formula & symmetry & method & L* value & a* value & b* value & CIE 1976 a,b chroma \\
\hline
GaNi3Mn2 & P-3m1, #164 & r2SCAN & 73 & 0.00 & 6 & 6 \\
Ba4CaTa3O12 & Im-3m & r2SCAN & 36 & -1 & -8 & 8 \\
InZr5Sb3 & P63/mcm, #193 & r2SCAN & 77 & 2 & 6 & 7 \\
fcc yttrium & - & r2SCAN & 80 & -2 & 2 & 3 \\
Y5Ge2B8 & P4/mbm & r2SCAN & 71 & -1 & 4 & 4 \\
In & Fmmm & r2SCAN & 94 & 1 & -2 & 2 \\
ordered Sr0.5Ca0.5Au & P4/mmm, #123 & r2SCAN & 67 & 21 & 7 & 22 \\
La2Zn7Sn & P-4m2 & r2SCAN & 80 & 0.00 & 1 & 2 \\
La2Ru2In & C2/c & r2SCAN & 79 & 0.00 & 0.00 & 0.00 \\
La3PdPt2Sn3 & P-62m & r2SCAN & 76 & 2 & 5 & 6 \\
GaZn3Mg3 & C2/m, #12 & r2SCAN & 90 & -1 & -2 & 2 \\
Ga3La2Ge & Pmm2, #25 & r2SCAN & 73 & 8 & 2 & 8 \\
AuRh2Y3 & P4/mmm, #123 & r2SCAN & 73 & 8 & 13 & 15 \\
ZnCa5 & P4/mmm, #123 & r2SCAN & 89 & -4 & 17 & 18 \\
InPd2Pr2 & P4/mbm, #127 & r2SCAN & 75 & 0.00 & 1 & 1 \\
InAu2Ca2 & Immm, #71 & r2SCAN & 87 & -1 & 8 & 8 \\